Calculated properties

According to ωB97M-V//ωB97X-D3(BJ), ion-pair dissociation of gaseous Ge(SH) into Ge⁺ and SH⁻ by electron impact (remark: not checked against measurements) has a thermochemical threshold energy at 0 K of 8.70 eV.

According to PBEsol ΔSCF on r²SCAN+rVV10 geometries, a surface Si atom (bonded to 3 Co and 2 Si, and to Cl of the adsorbate; level with the adsorbate-free surface's top heavy atom) beside reacted Cl2 (split into 2 × Cl (on Co and Si)) on clean CoSi2(111) surface with Si–Co–Si trilayer termination (coverage = 0.91/nm2) (remark: its lab check passed, but had no case like this; other products may be lower) has a core-level Si 2p3/2 binding energy (from the Fermi level, calibrated to one measured line) of 99.62 eV and a core-level Si 2p3/2 binding-energy shift (relative to the substrate's own line) of 0.05 eV.

At the PBE0-D3(BJ)//ωB97X-D3(BJ) (ωB97X-V for some structures) level, an intermediate in the gas-phase ligand metathesis MoOF4 + AlH(CH3)2 → MoH(O)F3 + Al(CH3)2F (spin singlet, original and newly formed bonds coexisting) (remark: not checked against measurements) shows an enthalpy at 298 K relative to the separated reactants of -141.6 kJ/mol.

According to harmonic transition-state theory on optB88-vdW//rev-vdW-DF2, the surface reaction Al(CH3)3Br_ads → Al(CH3)2Br_ads + CH3_ads at the Al/Sc-terminated (111) surface of Al3Sc (remark: the same calculation in rev-vdW-DF2 missed its lab check on barriers; an adsorbate has partly split; an earlier saddle may be higher) has a log10 of the forward rate constant in s⁻¹ (200 °C) of 8.2, a log10 of the forward rate constant in s⁻¹ (300 °C) of 8.8 and a log10 of the forward rate constant in s⁻¹ (400 °C) of 9.3.